DFT results

lanthanum nickel arsenide (LaNi2As2) (I4/mmm, no. 139)
functional: PBE
net moment: 0.00 μB/atom

zinc-blende BePo (F-43m, no. 216)
functional: r²SCAN+rVV10
net moment: 0.00 μB/atom

orthorhombic CrN (Pmmn, no. 59)
functional: PBE
largest atomic moment: 2.05 μB
magnetisation: 0.00 T
size of the spin polarisation at Fermi level: 0.0 %
lead of parallel spins over the best other order: -288 meV per magnetic atom
lab value: CrN (phase not stated): ordered moment = 2.36 μB (for Cr, 4.2 K, low-temperature distorted phase, neutron diffraction)

Gd4LiO2N3 (P3m1, no. 156)
functional: r²SCAN
volume: 14.8 Å³/atom